First-principles data

the study of doping limits (r2SCAN, against HSE06's band edges) predicts that Al$_4$Si$_{13}$C$_{15}$PN$_3$ (P3) has a p-type pinning energy relative to the VBM of 0.84 eV, an n-type doping limit (E$_{CBM}$ − E$_F$) of 0.76 eV and a doping limit (lesser of n-type and p-type) of 0.76 eV.
r2SCAN+rVV10 predicts that Pt$_2$Rh (P$\bar{3}$m1) has a calculated band-gap energy of 0.00 eV.